Calculations on tetragonal Mn2CrSe4 (P-42m) with DFT (LDA) (remark: doubtful: it includes the strain energy of another functional's geometry) yield a formation energy of -0.09 eV atom⁻¹.